DFT results

Crystal & Symmetry & Method & Remark & Result \\
\hline
Na3BS3 & C2/c & r2SCAN+rVV10 & - & ΔE$_f$ -1.13 eV/atom \\
SnCd$_2$O$_4$ & Pbam & DFT (r2SCAN) & without LO-TO splitting & highest Γ-point phonon frequency 610 cm^-1 \\
Sr24Sn3GeO32 & Pm-3m & r2SCANh & - & calculated band gap 3.39 eV \\
thenardite-type Cd$_2$SiO$_4$ & - & hybrid DFT (HSE06) & - & calculated band gap 3.25 eV \\
Fe$_3$B$_2$ & P4/mbm & DFT (r2SCAN) & - & max. atomic moment 2.67 μB; spontaneous magnetization 1.90 T; modulus of the electron spin polarization P(E$_F$) 32 %; ferromagnetic stabilization energy relative to the lowest competing magnetic order 125 meV per magnetic atom \\
Al$_2$BeSiN$_4$ & Pc & DFT (r2SCAN) & - & atomic volume 9.3 Å3/atom \\
ordered Hf$_{1.5}$Zr$_{0.5}$C & R$\bar{3}$m & DFT (r2SCAN) & - & bulk modulus B$_0$ 147 GPa \\
CuPt$_8$ & I4/mmm & DFT (r2SCAN) & - & ΔE$_f$ -0.06 eV/atom \\